Calculated properties

PBEsol predicts that AlBN2 (Pmc21) has a volume of 8.0 Å³ per atom.
PBE gives VHfTaC3 (P-3m1) (-1.6% uniaxial strain along [0001]) a mean transverse strain of 0.389 %.
PET-OMat-S (machine-learned potential) predicts that CdBeSSe (R3m) has an elastic constant C44 of 27.45 GPa.
r²SCAN predicts that AgCo2Al3 intermetallic (P2/m) has a volume of 13.1 Å³ per atom.
r²SCAN gives Zn3CdS2Te2 (Cmm2) (uniaxial [001] strain of +1.5%) a volume of 25.4 Å³ per atom.
GFN1-xTB (tight binding) gives wurtzite InAs a bulk modulus of 53 GPa. As measured, InAs (F-43m) has a bulk modulus of 58.4 GPa.
r2SCAN+rVV10 gives CaMn2PAs (P3m1) a net magnetic moment of 0.00 μB per atom.
B3LYP gives ScGe2SbTe5 (P3m1) (-0.8% equibiaxial strain in (0001)) (remark: doubtful: it includes the strain energy of another functional's geometry) an energy relative to the unstrained cell of 3.278 meV/atom.
PBEsol predicts that AlGa2P2As (P3m1) (-3.6% (0001) biaxial strain, out-of-plane dimension fixed) has a hole mass (harmonic mean over directions) of 0.232 m_e.
PBE0@PBE predicts that GaIn7Te4Se4 (Pm) (uniaxial [100] strain of -2%) has a calculated band gap of 1.43 eV.
PBE gives zirconium tantalum germanide (ZrTaGe2) (Pmm2) (at 10 gigapascals) a density of states within about 0.2 eV of the Fermi level of 0.446 states/eV per atom.
PBE predicts that magnesium zirconium titanium oxide (Mg2ZrTiO6) (P4/mmm) (under a pressure of 5 GPa, starting symmetry P4/mmm) has a volume of 12.2 Å³ per atom.